Simulation summary

* rhombohedral Mg2AsBr [R3m], at 8 GPa: PBE minimum optical phonon frequency ω_min at the Γ point (imaginary modes negative) 55.89 cm-1
* Cs2Sn2Cl3Br3 [P-4m2]: LDA minimum optical phonon frequency ω_min at the Γ point (imaginary modes negative) -70.90 cm-1
* trigonal Al2GaAs3 [P3m1], under biaxial strain of -2.4% in the (0001) plane: PBEsol minimum optical phonon frequency ω_min at the Γ point (imaginary modes negative) 56.06 cm-1
* trigonal Zn2MgSeTe2 [P3m1]: revPBE+D3 minimum optical phonon frequency ω_min at the Γ point (imaginary modes negative) 31.74 cm-1
* Ge5Si [P3m1]: PBEsol minimum optical phonon frequency ω_min at the Γ point (imaginary modes negative) 53.13 cm-1
* tetragonal Pt2YSb2 [I4/mmm]: PET-OMat-S (machine-learned potential) minimum optical phonon frequency ω_min at the Γ point (imaginary modes negative) -77.03 cm-1
* tetragonal Al2PtNiRu [I4mm]: MACE-MPA-0 (machine-learned potential) minimum optical phonon frequency ω_min at the Γ point (imaginary modes negative) 111.0 cm-1
* rhombohedral Zn2AsF [R3m]: PBEsol minimum optical phonon frequency ω_min at the Γ point (imaginary modes negative) -64.44 cm-1
* half-Heusler ScPdSb [F-43m]: PET-OMat-S (machine-learned potential) minimum optical phonon frequency ω_min at the Γ point (imaginary modes negative) 160.5 cm-1
* monoclinic ordered Sn0.5Si0.5O2 [P21]: MACE-MPA-0 (machine-learned potential) minimum optical phonon frequency ω_min at the Γ point (imaginary modes negative) 82.39 cm-1
* rhombohedral AlCuSSe [R3m], under biaxial strain of -1.5% in the (11-20) plane: PET-MAD-S 1.6 (machine-learned potential) minimum optical phonon frequency ω_min at the Γ point (imaginary modes negative) 59.01 cm-1
* monoclinic ordered Mg0.875Zn0.125O [P2/m], under biaxial strain of -3% in the (010) plane: PBE minimum optical phonon frequency ω_min at the Γ point (imaginary modes negative) 136.4 cm-1, average high-frequency dielectric constant 3.317, mean long-wavelength refractive index 1.821
* tetragonal Al2CuNi [P4/mmm], under biaxial strain of +4.5% in the (001) plane: PET-OMAD-S (machine-learned potential) minimum optical phonon frequency ω_min at the Γ point (imaginary modes negative) 144.4 cm-1
* orthorhombic tridymite (SiO2) [C2221], -1% biaxial strain in the (001) plane: non-SCC DFTB (tight binding) minimum optical phonon frequency ω_min at the Γ point (imaginary modes negative) 58.76 cm-1
* tetragonal ZrNbSi2O8 [I-4]: MACE-MPA-0 (machine-learned potential) minimum optical phonon frequency ω_min at the Γ point (imaginary modes negative) 175.5 cm-1
* orthorhombic FeMgF4 [Cmmm]: PBEsol (remark: doubtful) minimum optical phonon frequency ω_min at the Γ point (imaginary modes negative) -53.33 cm-1